First-principles data

monoclinic Mg$_{3}$AsSb (Pm, no. 6), S$_\text{As}$, 1 in 6 by GGA-PBEsol → lattice constant a 4.409 Å, lattice constant b 4.594 Å, lattice constant c 6.445 Å, mean distance from the doped site to its 6 nearest neighbours 2.829 Å, change in volume per atom -0.470 %
monoclinic Bi$_{3}$SbTe$_{6}$ (Cm, no. 8) by PBE+D3(BJ) → lattice constant a 20.23 Å, lattice constant b 4.349 Å, lattice constant c 7.541 Å, density 7.637 g/cm³, mean distance to the nearest neighbour 3.064 Å, β of the conventional cell 97.09 °